Formula  Space group  Functional  ΔE_mix vs. F-43m GaP and F-43m AlP [meV atom⁻¹]
Al3GaP4  P-43m, cubic  r2SCAN  2.593
AlGaP2  P-4m2, tetragonal  PET-MAD-S 1.6+D3(BJ) (machine-learned potential)  1.485
AlGa3P4  P-43m, cubic  PET-MAD-S 1.6 (machine-learned potential)  1.391